formula & symmetry & functional & result \\
\hline
Al3AgCa2 & P63/mmc, hexagonal & r²SCAN & mean Bader charge on calcium atoms 1.30 e; mean Bader charge on silver atoms -1.58 e; mean Bader charge on aluminum atoms -0.34 e \\
TiBaOF4 & Pbcm, orthorhombic & r²SCAN & electron effective mass for density of states calculations 13 m0; electron effective density of states (Nc) at room temperature 1.2e+21 cm^-3; E_CB2 − E_CB1 0.00 eV; effective mass (holes) 2.7 m0; valence-band density-of-states effective mass 6.8 m0; 300 K effective density of valence-band states NV 4.5e+20 cm^-3 \\
Pt2EuH6 & P4/mmm, tetragonal & r²SCAN & formation energy per atom -0.38 eV per atom \\
Pd4Fe & I4/m, tetragonal & r²SCAN & hyperbolic bandwidth 0.00 eV; average interband contribution to Im(ε) in the 800–2500 nm range 64 \\
UGaLiCl6 & P-31c, trigonal & r2SCAN+U & U local moment 1.89 μB \\
LaRu2Ga3 & P6/mmm & r²SCAN & net magnetic moment μ 0.00 μB/atom \\
Au2PdMg8 & C2/m, monoclinic & r²SCAN & bulk elastic modulus 62 GPa \\
Ca3YRh8 & R3m & r²SCAN & volume-normalized absorption cross section of a small nanosphere in water (400–700 nm) 17 μm²/μm³; volume-normalized absorption cross section of a small nanosphere in water (700–1350 nm) 2.6 μm²/μm³ \\
Au6AgCa2 & P-3m1, trigonal & r²SCAN & plasma frequency 5.13 eV; Fermi-surface rms average of vF 7.27 ×10⁵ m/s; electrical resistivity times electron MFP 14.9 ×10⁻¹⁶ Ω m²; minimum plasma energy ħω_p 4.43 eV; largest principal plasma frequency 5.45 eV; resistivity scaling figure of merit ρλ for the best axis 13.4 ×10⁻¹⁶ Ω m² \\
Ti5WRu6 & Immm & r²SCAN & perceptual lightness L* 81; colour parameter a* 1; yellowness (b*) -4; C* value in CIELAB color space 4 \\
Sc2K2As2O & I4/mmm, tetragonal & r²SCAN & electron effective mass for density of states calculations 0.95 m0; electron effective density of states (Nc) at room temperature 2.3e+19 cm^-3; E_CB2 − E_CB1 1.17 eV; effective mass (holes) 0.91 m0; valence-band density-of-states effective mass 2.5 m0; 300 K effective density of valence-band states NV 1e+20 cm^-3 \\
Sr3ZnO4 & Cmmm & r²SCAN & mass density 5.24 g/cc \\
Fe2Ni9Au & P4/mmm & r²SCAN & net magnetic moment μ 1.04 μB/atom \\
C4H4N6S4Zn & P212121, orthorhombic & r2SCAN+rVV10 shifted to the HSE06 gap & n (E ∥ a, λ = 589 nm) 1.99; n (E ∥ b, λ = 589 nm) 2.03; real part of the refractive index for E ∥ c at 589 nm 2.09 \\
ScTh2B6C3 & P6/mmm, hexagonal & r²SCAN & Sc NQCC (absolute value) 0.692 MHz; highest-frequency Sc NQR line 0.148 MHz; zz component of the B electric-field-gradient tensor in its principal axis system 1.14 ×10²¹ V/m²; electric field gradient asymmetry η at the boron nucleus 0.41; B NQCC (absolute value) 1.12 MHz; highest-frequency B NQR line 0.577 MHz \\
Al5NiZr2 & Pbam, orthorhombic & r²SCAN & elastic shear modulus 86.0 GPa; Young's modulus E 208 GPa; Poisson's ratio σ 0.21; mass density 4.78 g/cc; bulk modulus 121 GPa; universal elastic anisotropy index 0.08 \\
NpPaN2Se & I4mm, tetragonal & r²SCAN & modulus of the Pa atomic spin moment with SO coupling 0.17 μB; modulus of the Np atomic spin moment with SO coupling 2.97 μB; net spin magnetic moment including spin–orbit interaction 3.84 μB per formula unit \\
ZnNiTi2 & P4/mmm, tetragonal & r²SCAN & nearest-neighbour Ti–Ni distance 2.60 Å; nearest-neighbour Ti–Zn distance 2.72 Å \\
ordered MgGe0.5Si0.5N2 & Pmn21, orthorhombic & GW (G₀W₀@r2SCAN) & theoretical E_gap 4.56 eV \\
Cd4CoPo5 & I-4, tetragonal & r2SCAN+rVV10 & nearest-neighbour Co–Po distance 2.66 Å; nearest-neighbour Cd–Po distance 2.90 Å \\
RuV2B2 & P4/mbm, tetragonal & r²SCAN & Re εr at 633 nm wavelength 5.1; imaginary part of the dielectric constant at a wavelength of 633 nm 24 \\
Sc2CoIr & P4/mmm & r²SCAN & volume per atom 16.1 Å³ per atom \\
MnPrB4 & Pbam, orthorhombic & r²SCAN & volume per atom 10.7 Å³ per atom \\
In3CuNi2Mg3 & P-62m, hexagonal & r²SCAN & interband contribution to ε2 at 0.5 eV 84; interband contribution to ε2 at 0.75 eV 57; interband contribution to ε2 at 1 eV 49; interband contribution to ε2 at 1.25 eV 44; interband contribution to ε2 at 1.5 eV 23; interband contribution to ε2 at 2 eV 23 \\